Calculated properties

Task: estimate the r2SCAN meta-GGA result for a neutral vacancy on the As sublattice in Ga₂InN₂As (P3m1, #156) (24-atom cell).
Answer: density of states N(E) averaged over approximately E_F ± 0.4 eV 0.180 states/eV per atom

Q: What does HSE06 hybrid DFT give for TaZr₄Hf₃N₈ (P3m1, #156)?
A: The density of states N(E) averaged over approximately E_F ± 0.4 eV is 0.207 states/eV per atom.